With HSE06 hybrid DFT, we obtain for the (100) surface of Au8Ga3Sn2 (space group C2/m, monoclinic) (13.4 Å thin film) a calculated band gap of 0.00 eV.
Calculations on HgZn2S2Se (space group P3m1) with HSE06 hybrid DFT yield a calculated band gap of 1.57 eV.
With rSCAN, we obtain for Ga2Al6N6AsP (space group Cm) a calculated band gap of 0.00 eV.
Calculations on the (0001) surface of Sc4Rh2Ga (space group R-3m) (14.5 Å film) with HISS yield a calculated band gap of 0.00 eV.